DFT results

1. LiF2H [R-3m]: PBEsol volume per atom 8.4 Å^3/atom
2. Zr2WRu3Si3 [Amm2]: r2SCAN longest Si–neighbour distance in the first coordination sphere 2.781 Å
3. thallium tantalum fluoride (TlTaF8) [Amm2, no. 38]: SCAN (remark: doubtful: it includes the strain energy of another functional's geometry) formation enthalpy -2.77 eV per atom
4. C10H14O4Pt [P-1, no. 2], +1% biaxial strain in the (001) plane: GLLB-SC calculated band gap 3.91 eV
5. Pt2Pb5 [R-3m]: PBEsol volume per atom 26.4 Å^3/atom
6. chromium molybdenum carbide (CrMoC2) [P-6m2, no. 187]: LDA volume per atom 9.1 Å^3/atom
7. Ga4NPAs2 [P-4m2, no. 115]: GFN1-xTB (tight binding) volume per atom 20.4 Å^3/atom
8. sodium lead cobalt hydride (NaPbCoH6) [Cm, no. 8]: PBEsol (remark: doubtful) electron effective mass m* 0.75 m₀
9. palladium nickel sulfide (Pd9Ni2S) [P4/mmm, no. 123]: MACE-MPA-0 (machine-learned potential) min. optical phonon freq. at Γ (imag. as negative) -148.3 cm^-1
10. V3Pd2Pt intermetallic [P4/mmm, no. 123], +2.4% uniaxial strain along [110]: HSE06 calculated band gap 0.00 eV
11. bismuth molybdenum nitride (BiMoN3) [Ama2, no. 40], -2% uniaxial strain along [100]: PBEsol electron effective mass m* 0.44 m₀
12. anatase HfO2 [I41/amd]: LDA (remark: doubtful) directional harmonic mean hole mass ⟨1/m_h*⟩⁻¹ 1.054 m₀